Calculated properties

1. tetragonal Al2InIr3 (space group #123): DFT (r2SCAN) intraband plasma frequency 5.44 eV, Fermi-surface rms average of v_F 7.25 ×10⁵ m/s, ρ_0 × λ 14.2 ×10⁻¹⁶ Ω m², minimum plasma energy ħω_p 5.40 eV, largest principal value of ω_p 5.46 eV, ρ_0λ along the best axis 11.5 ×10⁻¹⁶ Ω m²
2. Nb2PtZn3 (space group P63/mmc): DFT (r2SCAN) intraband plasma frequency 3.19 eV, Fermi-surface rms average of v_F 3.03 ×10⁵ m/s, ρ_0 × λ 16.8 ×10⁻¹⁶ Ω m², minimum plasma energy ħω_p 2.95 eV, largest principal value of ω_p 3.62 eV, ρ_0λ along the best axis 12.6 ×10⁻¹⁶ Ω m²
3. monoclinic Ni2Zn (space group #10): DFT (r2SCAN) intraband plasma frequency 5.07 eV, Fermi-surface rms average of v_F 3.79 ×10⁵ m/s, ρ_0 × λ 8.82 ×10⁻¹⁶ Ω m², minimum plasma energy ħω_p 4.54 eV, largest principal value of ω_p 5.41 eV, ρ_0λ along the best axis 7.20 ×10⁻¹⁶ Ω m²
4. Y5Sc2 (space group C2/c): DFT (r2SCAN) intraband plasma frequency 2.36 eV, Fermi-surface rms average of v_F 2.71 ×10⁵ m/s, ρ_0 × λ 25.6 ×10⁻¹⁶ Ω m², minimum plasma energy ħω_p 2.09 eV, largest principal value of ω_p 2.72 eV, ρ_0λ along the best axis 20.2 ×10⁻¹⁶ Ω m²